Computed values

Crystal & Space group & Case & Method & Remark & Result \\
\hline
BiBrMgS₂ & C2/m, No. 12 & - & DFT-HSE06 & - & volume 24.1 Å^3/atom \\
BiCaPd & F4̄3m, No. 216 & (110) face, 9.5 Å film & DFT-PBEsol & - & E_vac − EF 3.55 eV \\
Mo₂Ta₃ & I4/mmm, No. 139 & (110) face, 4.5 Å film & DFT-HSE06 & - & E_vac − EF 4.65 eV \\
MoPdTi₂ & Fm3̄m, No. 225 & (110) face, 8.8 Å film & r2SCAN+SOC & - & computed electronic band gap 0.00 eV \\
HfSiTi & P6̄2m, No. 189 & (101̄0) face, 18.0 Å film & DFT-HSE06 & - & E_vac − EF 3.78 eV \\
FMnO₃Sr₂ & P4/nmm, No. 129 & (100) face, 7.6 Å film & DFT-r2SCAN & not the ground state & mean distance to the closest neighbouring atom 2.137 Å; film thickness (nucleus to nucleus) 7.666 Å; smallest interatomic separation 1.781 Å \\
CoNi2Cu & R-3m & (11-20) surface, 6.2 Å film & DFT-PBEsol & - & net spin moment 0.76 μB per atom \\
stannite AZTS & - & silver-site palladium (Pd_{Ag}), 1 in 8 & r2SCAN+D3(BJ)-ATM & - & computed occupied-unoccupied gap 0.000 eV \\
ScTiNi & P-62m & (10-10) surface, 3.6 Å film & PBEsol+DMFT & - & largest screened d-shell local moment in the paramagnetic phase 0.756 μ_B; largest instantaneous d-electron local moment 1.828 μ_B; quasiparticle mass enhancement 1.564 \\
Ir₃Zr₅ & P6₃/mcm, No. 193 & iridium-site rhodium (Rh_{Ir}), 1 in 12 & DFT-PBEsol & - & DOS near EF (about ±0.4 eV) 0.849 states/eV per atom \\
Co₃FePd₂ & P3̄m1, No. 164 & (112̄0) face, 7.8 Å film & DFT-HSE06 & - & computed electronic band gap 0.00 eV \\
AuInZr & P6₃mc, No. 186 & (112̄0) face, 6.9 Å film & HISS & - & E_vac − EF 4.56 eV \\